[DFT (r2SCAN)] V15RuP64 [C2, no. 5]: ρ = 3.57 g cm⁻³, energy relative to competing phases = 5 meV atom⁻¹, atomization energy per atom = 4.11 eV atom⁻¹
[DFT (r2SCAN)] Hf3Ni4Ge4 [Immm, no. 71]: ρ = 10.91 g cm⁻³, energy relative to competing phases = 17 meV atom⁻¹, atomization energy per atom = 5.52 eV atom⁻¹, density of states at the Fermi level = 0.30 per eV per atom
[DFT (r2SCAN)] Cr3Si-type V3As: ρ = 7.26 g cm⁻³, energy relative to competing phases = -96 meV atom⁻¹, atomization energy per atom = 4.75 eV atom⁻¹, density of states at the Fermi level = 0.40 per eV per atom
[DFT (r2SCAN)] LiTi2N3 [Immm, no. 71]: ρ = 4.31 g cm⁻³, energy relative to competing phases = -18 meV atom⁻¹, atomization energy per atom = 5.83 eV atom⁻¹
[DFT (r2SCAN)] AgHg2InS4 [I-42m, no. 121]: ρ = 6.17 g cm⁻³, energy relative to competing phases = 17 meV atom⁻¹, atomization energy per atom = 2.64 eV atom⁻¹
[DFT (r2SCAN)] Au2SnF8 [C2/m, no. 12]: ρ = 6.30 g cm⁻³, energy relative to competing phases = 43 meV atom⁻¹, atomization energy per atom = 3.27 eV atom⁻¹
[DFT (r2SCAN)] La4TeS3 [P63/mmc, no. 194]: ρ = 5.86 g cm⁻³, energy relative to competing phases = 12 meV atom⁻¹, atomization energy per atom = 5.63 eV atom⁻¹, density of states at the Fermi level = 0.36 per eV per atom
[DFT (r2SCAN)] La4MgTi3O12 [P-1]: ρ = 6.17 g cm⁻³, energy relative to competing phases = -1 meV atom⁻¹, atomization energy per atom = 6.82 eV atom⁻¹, density of states at the Fermi level = 0.15 per eV per atom
[DFT (r2SCAN)] AgNb14O36 [Immm]: ρ = 4.58 g cm⁻³, energy relative to competing phases = 19 meV atom⁻¹, atomization energy per atom = 6.59 eV atom⁻¹, density of states at the Fermi level = 0.07 per eV per atom
[DFT (r2SCAN)] alpha-Ta5Si3 [I4/mcm]: ρ = 13.01 g cm⁻³, energy relative to competing phases = 53 meV atom⁻¹, atomization energy per atom = 7.34 eV atom⁻¹, density of states at the Fermi level = 0.42 per eV per atom [measured: density 13.06 g/cm³ (X-ray)]
[DFT (r2SCAN)] Sc3Zr4N8 [P-1, no. 2]: ρ = 5.44 g cm⁻³, energy relative to competing phases = 42 meV atom⁻¹, atomization energy per atom = 6.83 eV atom⁻¹, density of states at the Fermi level = 0.15 per eV per atom
[DFT (r2SCAN)] SrCaInN [Cmcm]: ρ = 4.37 g cm⁻³, energy relative to competing phases = 7 meV atom⁻¹, atomization energy per atom = 3.53 eV atom⁻¹, density of states at the Fermi level = 0.28 per eV per atom